Calculated properties

[HSE06-D3(BJ)//r2SCAN+rVV10] a-SiO2 with 4.1 surface OH sites per nm², etch step (*O)SiF3 + HCl(g) + NH3(g) → *OH + NH3(g) + SiClF3(g) (HCl breaking the last Si-O back bond, with NH3 as the proton's relay; once the site has reacted with 2 HF), at the Si that starts bonded to F at 1.56, F at 1.57, F at 1.57 and O at 1.60 Å, whose 1.60 Å bond breaks, 1.45 nm² cell (remark: r2SCAN+rVV10 missed its lab check on barriers; a barrierless path may exist; a higher saddle may lie on the way; one patch of a glass that a learned potential made; one site of one small amorphous model; the product is barely a minimum; the saddle covers only a later part of the step; the saddle covers only part of the step; the surface is metastable, as it has a lower form): reverse barrier height measured from the adsorbed product state = 0.00 eV